Simulation summary

LaScBr4Cl2 (Pm, #6), uniaxial strain ε = -1.5% along [001]
functional: LDA
remark: doubtful: the cell may not be fully relaxed
harmonic average of the effective mass of holes over crystal directions: 2.554 m0

Si2CO6 (C2), -1.5% biaxial strain in the (001) plane, other dimensions held
functional: LDA
harmonic average of the effective mass of holes over crystal directions: 2.916 m0
strain energy E_s: 3.312 meV per atom
mean in-plane stress (negative in compression): -3.085 GPa

ordered CaBr1.5Cl0.5 (Pm, #6), uniaxial strain ε = +2.4% along [001]
functional: PBEsol
remark: doubtful
harmonic average of the effective mass of holes over crystal directions: 1.578 m0

NaAgClBr (R3m, #160)
functional: r2SCAN
harmonic average of the effective mass of holes over crystal directions: 1.264 m0

HfSi5N8 (I-4, #82)
functional: GLLB-SC
harmonic average of the effective mass of holes over crystal directions: 1.734 m0

CdLaYO4 (I4mm, #107)
functional: LDA
harmonic average of the effective mass of holes over crystal directions: 1.141 m0

ScAlN2 (P4/mmm), +1.6% biaxial strain in the (110) plane, other dimensions held
functional: PBEsol
harmonic average of the effective mass of holes over crystal directions: 0.272 m0
strain energy E_s: 7.947 meV per atom
mean in-plane stress (negative in compression): 7.915 GPa

BaPbSn2O6 (I4mm, #107)
functional: LDA
remark: doubtful
harmonic average of the effective mass of holes over crystal directions: 1.193 m0

SiO2 (C2/c, #15), uniaxial strain ε = +1.6% along [001]
functional: PW91
remark: doubtful
harmonic average of the effective mass of holes over crystal directions: 2.198 m0

LaAs2FeO6 (R3m, #160)
functional: PBEsol
remark: doubtful
harmonic average of the effective mass of holes over crystal directions: 1.091 m0

ordered Mg0.375Zn0.625O (Pm, #6), uniaxial strain ε = +1% along [001]
functional: PBE
harmonic average of the effective mass of holes over crystal directions: 0.792 m0

YSeH (P-6m2, #187), (0001) in-plane biaxial strain of +1%
functional: LDA
harmonic average of the effective mass of holes over crystal directions: 0.192 m0

TiSi2O6 (C2, #5), with the lattice vectors of Si2GeO6
functional: PBEsol
harmonic average of the effective mass of holes over crystal directions: 1.926 m0

BaSrZr2O6 (Pmm2)
functional: PBEsol
remark: doubtful
harmonic average of the effective mass of holes over crystal directions: 1.319 m0

β-Si3N4
functional: LAK
harmonic average of the effective mass of holes over crystal directions: 1.056 m0

ordered Mg0.25Zn0.75O (Pmm2, #25), uniaxial strain ε = +1.6% along [100]
functional: PBE
remark: doubtful
harmonic average of the effective mass of holes over crystal directions: 0.623 m0

Ca2ZnN2 (I4/mmm, #139)
functional: PBEsol
harmonic average of the effective mass of holes over crystal directions: 0.764 m0

vacancy-ordered double perovskite Cs2SnCl6 (Fm-3m), +2.4% biaxial strain in the (001) plane, other dimensions held
functional: r2SCAN
remark: doubtful
harmonic average of the effective mass of holes over crystal directions: 2.139 m0

PtZnO2 (P4/nmm, #129), (001) in-plane biaxial strain of -1.5%
functional: SCAN
harmonic average of the effective mass of holes over crystal directions: 1.351 m0

Ca4PdO6 (R-3c, #167), (0001) in-plane biaxial strain of -1.2%
functional: r2SCAN
harmonic average of the effective mass of holes over crystal directions: 1.910 m0
strain energy E_s: 2.852 meV per atom
mean in-plane stress (negative in compression): -2.745 GPa

ScInSi2O7 (C2/m, #12)
functional: PBEsol
remark: doubtful
harmonic average of the effective mass of holes over crystal directions: 2.724 m0

NaBiHf2O6 (P4mm, #99)
functional: PW91
remark: doubtful
harmonic average of the effective mass of holes over crystal directions: 1.888 m0

Pb3SSeTe (Cm, #8)
functional: revTPSS
harmonic average of the effective mass of holes over crystal directions: 0.261 m0

Cs2NaScCl6 (P4/mmm, #123), at a pressure of 8 GPa
functional: r2SCAN
remark: doubtful
harmonic average of the effective mass of holes over crystal directions: 1.995 m0